Simulation summary

According to PET-MAD-S 1.6 (machine-learned potential), monoclinic Al2SSe2 (C2/m) (remark: without LO-TO splitting) has a top zone-centre optical mode of 446 cm^-1.
At the PET-OMAD-S (machine-learned potential) level, orthorhombic In2SSe2 (Imm2) (remark: without LO-TO splitting) shows a top zone-centre optical mode of 332 cm^-1.
According to r2SCAN, tetragonal tungstia (P-421m) (+0.75% biaxial strain in the (001) plane) (remark: without LO-TO splitting) has a top zone-centre optical mode of 1050 cm^-1.
At the r2SCAN level, rhombohedral Mg2AsSbO6 (R-3) (remark: without LO-TO splitting) shows a top zone-centre optical mode of 644 cm^-1.
At the BEEF-vdW level, monoclinic NaSbOCl4 (C2/m) (remark: without LO-TO splitting) shows a top zone-centre optical mode of 735 cm^-1.
According to rVV10, SbS2 (C2/m) (remark: without LO-TO splitting) has a top zone-centre optical mode of 446 cm^-1.
At the SevenNet-l3i5 (machine-learned potential) level, rhombohedral ordered Mg0.5Zn0.5S0.75Te0.25 (R3m) (remark: without LO-TO splitting) shows a top zone-centre optical mode of 353 cm^-1.
According to HISS, hexagonal Sc2PBi (P63/mmc) (remark: without LO-TO splitting) has a top zone-centre optical mode of 301 cm^-1.